First-principles data

Hf₂OsIn₃ [P6₃/mmc, no. 194] by HSE06 → ΔE_f -0.04 eV/atom